1. gaseous CFCl2Br, name: bromodichlorofluoromethane: ωB97M-V//ωB97X-D3(BJ) proportion of Br 4p character in the vertically ionised molecular orbital 75 %, proportion of Cl 3p character in the vertically ionised molecular orbital 25 %, RMS radius of the orbital vacated by vertical ionization 1.8 Å